Formula & Symmetry & Method & Average Bader volume of Li [Å3] & Average Bader volume of Tl [Å3] & Average Bader volume of U [Å3] & Average Bader volume of S [Å3] \\
\hline
LiTl3U2S6 & C2/m & r²SCAN+rVV10 & 4.2 & 29.4 & 19.5 & 29.1 \\